Simulation summary

BiSbSe₂Cl₂ in Pm, #6
functional: HSE06+D3(BJ)
arithmetic mean of the Voigt and Reuss shear moduli: 11.82 GPa
Hill-averaged Young's modulus: 30.52 GPa
isotropic Poisson ratio (VRH): 0.291

Ga₄V₂Ca in I4/mmm, #139
functional: PET-OMAD-S (machine-learned potential)
arithmetic mean of the Voigt and Reuss shear moduli: 68.41 GPa
Hill-averaged Young's modulus: 168.7 GPa
elastic constant C11: 187.7 GPa
elastic constant C12: 68.75 GPa
elastic constant C13: 64.32 GPa
elastic constant C33: 178.1 GPa

RhCo₃Mg₄Si₂ in Amm2, #38
functional: MACE-MPA-0 (machine-learned potential)
arithmetic mean of the Voigt and Reuss shear moduli: 35.19 GPa
Hill-averaged Young's modulus: 94.55 GPa
frequency of the highest optical mode at Γ in the computed cell: 381.4 cm⁻¹
mixing energy relative to Mg₂Co₂Si and Mg₂Rh₂Si in the P4/mbm structure: -2.423 meV per atom
isotropic Poisson ratio (VRH): 0.343
longitudinal wave speed c_L in a polycrystal: 5.502 km/s

CuMgBaAs₂ in I4̄m2, #119
functional: MACE-MPA-0 (machine-learned potential)
arithmetic mean of the Voigt and Reuss shear moduli: 16.47 GPa
Hill-averaged Young's modulus: 43.44 GPa
elastic constant C11: 89.66 GPa
elastic constant C12: 21.36 GPa
elastic constant C13: 33.49 GPa
elastic constant C33: 36.80 GPa

L21 Ru₂TiSi
functional: r2SCAN meta-GGA
arithmetic mean of the Voigt and Reuss shear moduli: 149.0 GPa
Hill-averaged Young's modulus: 376.7 GPa
elastic constant C11: 498.8 GPa
elastic constant C12: 149.4 GPa
elastic constant C44: 134.0 GPa
isotropic Poisson ratio (VRH): 0.264

Co₆V₇ in R3̄m, #166
functional: MACE-MPA-0 (machine-learned potential)
arithmetic mean of the Voigt and Reuss shear moduli: 78.29 GPa
Hill-averaged Young's modulus: 206.3 GPa
elastic constant C11: 317.9 GPa
elastic constant C12: 130.7 GPa
elastic constant C13: 127.9 GPa
elastic constant C33: 286.2 GPa

In2GaAl3N6 in Pm
functional: PET-OMat-S (machine-learned potential)
arithmetic mean of the Voigt and Reuss shear moduli: 91.62 GPa
Hill-averaged Young's modulus: 230.6 GPa
isotropic Poisson ratio (VRH): 0.259
empirical-model Hv: 13.84 GPa

Pd₄CuO₈ in R3m, #160
functional: MACE-MPA-0 (machine-learned potential)
arithmetic mean of the Voigt and Reuss shear moduli: 9.11 GPa
Hill-averaged Young's modulus: 26.57 GPa
frequency of the highest optical mode at Γ in the computed cell: 511.4 cm⁻¹
mixing energy relative to Cu₅O₈ and Pd₅O₈ in the F4̄3m structure: -1.192 meV per atom
isotropic Poisson ratio (VRH): 0.458
longitudinal wave speed c_L in a polycrystal: 4.393 km/s

W₃Ta₃C₂N₄ in P3m1, #156
functional: PET-OMAD-S (machine-learned potential)
arithmetic mean of the Voigt and Reuss shear moduli: 208.8 GPa
Hill-averaged Young's modulus: 521.7 GPa
elastic constant C11: 593.6 GPa
elastic constant C12: 201.4 GPa
elastic constant C13: 199.1 GPa
elastic constant C33: 746.0 GPa

Pd₄Ca₃SrP₄ in Pmm2, #25
functional: r2SCAN meta-GGA
remark: doubtful: the cell's symmetry or starting geometry may have kept it from a lower structure
arithmetic mean of the Voigt and Reuss shear moduli: 34.98 GPa
Hill-averaged Young's modulus: 92.31 GPa

WSeS in Cm, #8
functional: MACE-MPA-0+D3(BJ) (machine-learned potential)
arithmetic mean of the Voigt and Reuss shear moduli: 40.66 GPa
Hill-averaged Young's modulus: 99.57 GPa
mixing energy relative to WS₂ and WSe₂ in the R3m structure: 13.72 meV per atom
isotropic Poisson ratio (VRH): 0.224

Hf2Fe2Cu in C2/c
functional: PET-OMat-S (machine-learned potential)
arithmetic mean of the Voigt and Reuss shear moduli: 45.50 GPa
Hill-averaged Young's modulus: 123.9 GPa
frequency of the highest optical mode at Γ in the computed cell: 280.0 cm⁻¹
isotropic Poisson ratio (VRH): 0.361
longitudinal wave speed c_L in a polycrystal: 4.264 km/s
transverse wave speed c_T in a polycrystalline solid: 1.986 km/s